Calculated properties

Compound  Symmetry  System  Method  Remark  Result
cubic Ba2CaTeO6  Fm-3m  at 6 GPa  PBE  doubtful  hole effective mass m_h* harmonically averaged over directions 1.449 mₑ
rhombohedral BiSc2AlO6  R3  in the BiFe2AlO6 lattice  PBE  -  hole effective mass m_h* harmonically averaged over directions 3.164 mₑ
monoclinic YSc2GaN4  C2/m  -  r²SCAN  -  hole effective mass m_h* harmonically averaged over directions 0.329 mₑ
AlB5N6  P-62m  -4.5% uniaxial strain along [1-100]  PBE+D3(BJ)  -  hole effective mass m_h* harmonically averaged over directions 1.155 mₑ; energy relative to the unstrained structure 42.96 meV per atom; uniaxial stress σ (positive in tension) -32.75 GPa